First-principles data

1. uncovered (111) face of copper, surface Cu atom (bonded to 9 Cu, and to 2 C of the adsorbate; 0.1 Å above the adsorbate-free surface's top heavy atom; one of 2 alike) beside reacted LaCp3 (split into C10H10La (on Cu) and C5H5 (on Cu)), areal coverage of 1.14 per square nanometer: r2SCAN on r2SCAN+rVV10 geometries (remark: other products may be lower) ground-state q_Bader(Cu) 0.11 e, net Bader charge of the core-ionized copper atom, core-hole charge included 0.61 e